Simulation summary

Calculations on the gas-phase dissociative ionization e⁻ + SnBrI → SnBr + I⁺ + 2 e⁻ with CCSD(T)//ωB97X-D3(BJ) (remark: not checked against measurements) yield a thermochemical threshold Eth(0 K) of 12.87 eV.
With ωB97M-V/SMD//B3LYP-D4 with 12 explicit outer waters, we obtain for the aqueous equilibrium [TiCl(OH)(H2O)4]²⁺ ⇌ [TiOCl(H2O)4]⁺ + H⁺ (remark: this method missed its lab check; the method's mean absolute error on like measurements is 1.6 log units) a pK_a at 25 °C of -2.7 and a standard Gibbs free energy of reaction at 25 °C of -15.4 kJ/mol.
Calculations on an In atom (neighbours O at 2.08, 2.12, 2.14, 2.23 and 2.25 Å; nearest metal Ga at 3.09 Å; 5.1 Å from the defect) at an O vacancy (charge +1; the missing O was bonded to 3 Ga; nearest metals Ga at 1.8 Å, Ga at 2.2 Å, Ga at 2.2 Å, Ga at 2.7 Å and Ga at 3.4 Å) in amorphous In-Ga-O with In:Ga = 1:5 with LAK on r²SCAN geometries (remark: not checked against measurements; a learned potential made the glass; the isotropic part lacks core polarization; this form is never the stable one in HSE06) yield an isotropic hyperfine constant A_iso of ¹¹⁵In of 64.5 MHz, a ¹¹⁵In hyperfine interaction along the principal axis of weakest coupling of 63.0 MHz, an A_mid(¹¹⁵In) (hyperfine principal value of intermediate magnitude) of 63.3 MHz and a principal ¹¹⁵In hyperfine coupling constant of greatest magnitude of 67.1 MHz.
With r²SCAN+rVV10, we obtain for the band of the O-H stretch of OH bonded to two Al (the lower in wavenumber of 2 such; 4 modes per cell) at the reacting site before the step O-H* + MoOCl4 → O-MoOCl3* + HCl on hydroxylated α-Al2O3(0001) surface with 15.3 bridging OH groups per nm² (cell area 1.4 nm²) (remark: not checked against measurements) an infrared band strength per cell for out-of-plane polarisation of 32 km/mol.